Computed values

tetragonal Mg3BN3 (space group P4/mmm) | rSCAN | electron effective mass m*: 0.30 m₀
orthorhombic PbTi2SnO6 (space group Amm2) | PBEsol (remark: doubtful) | electron effective mass m*: 1.12 m₀
monoclinic BaHOAt (space group C2/m) | AM05 | electron effective mass m*: 0.29 m₀
trigonal Ba3HfTi2O9 (space group P-3m1) | vdW-DF-cx | electron effective mass m*: 0.61 m₀